First-principles data

Compound  System  Functional  Remark  Result
amorphous Si3N4, surface groups: 4.3 NH2/nm² + 4.3 NH/nm²  1,2-ethanedithiol adsorbed, A = 1.16 nm² per cell  transition-state theory on r²SCAN+rVV10  not checked against measurements; one patch of a glass that a learned potential made; the slab has a lower form  Arrhenius activation energy of molecular desorption (250 °C) 0.69 eV; log10 of the prefactor of molecular desorption in s⁻¹ (250 °C) 16.5; log10 of the rate constant of molecular desorption in s⁻¹ (150 °C) 8.2; log10 of the rate constant of molecular desorption in s⁻¹ (250 °C) 9.8; log10 of the rate constant of molecular desorption in s⁻¹ (350 °C) 10.9; log10 of the rate constant of molecular desorption in s⁻¹ (450 °C) 11.6
thermal atomic layer deposition of iridium on the Ir(111) surface from Ir(EtCp)(chd) followed by O2 and then NH3  doses: 10 Pa for 2 s then 100 Pa for 10 s then 100 Pa for 10 s, with 5 s purges, chd: 1,3-cyclohexadiene  a mean-field microkinetic model on rev-vdW-DF2 (worse than guessing on published processes)  this model missed its lab check; the model has no sink for the precursor's carbon, so any that stays limits growth; rests on which adsorbates are assumed to crowd each other; the precursor may go on decomposing, so the real window may end far lower; the film may be impure  lowest temperature of the ALD window (scanned from 50 to 400 °C) 275 °C
an adlayer of C6H6 on Si-terminated TiSi(210) (axes b < c < a)  1.95 nm² cell  rev-vdW-DF2  not checked against measurements  mean adsorption energy per adsorbate (negative if bound) (0.5 per nm²) -0.66 eV; mean adsorption energy per adsorbate (negative if bound) (1.0 per nm²) -0.65 eV; mean adsorption energy per adsorbate (negative if bound) (1.5 per nm²) -0.65 eV; mean adsorption energy per adsorbate (negative if bound) (2.1 per nm²) -0.65 eV; mean adsorption energy per adsorbate (negative if bound) (2.6 per nm²) -0.62 eV; mean adsorption energy per adsorbate (negative if bound) (3.1 per nm²) -0.61 eV
Mg_Cu in Cu(111) (site depth 4.1 Å)  -  rev-vdW-DF2  -  height of Mg above the clean surface's top atoms -4.10 Å; displacement of Mg from the lattice site 0.04 Å; distance from Mg to the nearest Cu 2.58 Å; Bader charge of Mg 1.50 e; largest displacement of a host atom 0.09 Å